Computed values

Ca12IrPb4 in Im-3m, (110) surface by DFT-r2SCAN → surface energy γ 0.73 J/m²
BaPtAu2Ga4 in P4/mmm, (101) surface by DFT-PBEsol → surface energy γ 0.92 J/m²
(CO$_{2}$)(TeF$_{6}$) in P2/m, (120) slab by r²SCAN+rVV10 → surface energy γ 0.12 J/m²
BaSc$_{4}$Ir$_{4}$ in P4/nmm, (001) slab by DFT-r2SCAN → surface energy γ 0.22 J/m²
Pt$_{7}$Ge in Fm$\bar{3}$m, (110) slab by DFT-r2SCAN → surface energy γ 1.60 J/m²
Na$_{3}$La(O$_{2}$)$_{3}$ in P1, (001) slab by DFT-r2SCAN (remark: may be polar) → surface energy γ 0.64 J/m²
Hf$_{2}$AlGe in Amm2, (110) slab by DFT-PBEsol → surface energy γ 1.77 J/m²
InAlCl$_{4}$ in Pnma, (211) slab by DFT-r2SCAN → surface energy γ 0.08 J/m²
MgIr$_{2}$Al in P4/mmm, (001) slab by DFT-r2SCAN → surface energy γ 2.26 J/m²
lanthanum tungsten nitride in Pna2$_{1}$, (010) slab by DFT-r2SCAN → surface energy γ 1.43 J/m²
zirconium(IV) sulfide in P2$_{1}$/m, (001) slab by r²SCAN+rVV10 → surface energy γ 0.17 J/m²
RuSi$_{15}$C$_{16}$ in P3m1, (10$\bar{1}$0) slab by DFT-r2SCAN → surface energy γ 2.41 J/m²
Cu$_{24}$Al$_{7}$Sb in Imm2, (101) slab by DFT-r2SCAN → surface energy γ 1.43 J/m²
BaLa$_{12}$Mn$_{3}$Al$_{4}$S$_{28}$ in P3, (01$\bar{1}$1) slab by DFT-r2SCAN → surface energy γ 0.56 J/m²
TlVMoO$_{6}$ in P$\bar{1}$, (101) slab by DFT-PBEsol → surface energy γ 0.19 J/m²
gamma-iron, (110) slab by DFT-r2SCAN → surface energy γ 2.38 J/m² [experimental value: Fe (fcc, Fm-3m): mean surface energy = 2.2 J/m²]